ωB97X-D3(BJ) gives the initial complex formed between Ta(CH3O)2Br3 and CH3OH in the gas phase before protolytic cleavage to Ta(CH3O)3Br2 and HBr (spin multiplicity 1) a H–Br distance (bond formed in the reaction) of 2.50 Å and a Mayer bond order for the hydrogen–bromine bond established in the course of the reaction of 0.04.